Al3Pd2Ca2 [#12] by DFT (r2SCAN) -> states at the Fermi level per eV per atom of its element (Ca 3d) 0.31, states at the Fermi level per eV per atom of its element (Pd 4d) 0.12, states at the Fermi level per eV per atom of its element (Al 3p) 0.40